Computed values

## α-cristobalite SiO2(101) with 4.9 single silanols per nm², etch step (*O)SiF3 + H2O(g) → *OH + SiF3(OH)(g) (H2O breaking the last Si-O back bond), 1.63 nm² cell
transition-state theory on rev-vdW-DF2//r2SCAN+rVV10 results
remark: r2SCAN+rVV10 missed its lab check on barriers
log10 of the rate of crossing the barrier in s⁻¹ (from the gas at 1 Torr, per free site, 25 °C): -9.5
log10 of the rate of crossing the barrier in s⁻¹ (from the gas at 1 Torr, per free site, 250 °C): -5.0
log10 of the rate of crossing the barrier in s⁻¹ (from the gas at 1 Torr, per free site, 600 °C): -2.4
log10 of the rate constant of crossing the barrier in s⁻¹ (from the adsorbed state, 25 °C): -6.4
log10 of the rate constant of crossing the barrier in s⁻¹ (from the adsorbed state, 250 °C): 1.4
log10 of the rate constant of crossing the barrier in s⁻¹ (from the adsorbed state, 600 °C): 5.5

## H-covered Si(001)-2×1, strained by −3.0% in its plane, reaction Ge2H6(g) + H* → GeH3* + GeH4(g) (exchange with a surface group; the two bonds swap partners) at a surface Si atom, 2.22 nm² cell
transition-state theory on r2SCAN+rVV10 results
remark: not checked against measurements; a lower path may exist
log10 of the rate of crossing the barrier in s⁻¹ (from the gas at 1 Torr, per free site, 400 °C): -16.1
log10 of the rate of crossing the barrier in s⁻¹ (from the gas at 1 Torr, per free site, 600 °C): -11.7
log10 of the rate of crossing the barrier in s⁻¹ (from the gas at 1 Torr, per free site, 800 °C): -8.9
log10 of the rate of crossing the barrier in s⁻¹ (from the gas at 1 Torr, per free site, 1000 °C): -7.0
log10 of the rate constant of crossing the barrier in s⁻¹ (from the adsorbed state, 400 °C): -7.0
log10 of the rate constant of crossing the barrier in s⁻¹ (from the adsorbed state, 600 °C): -2.3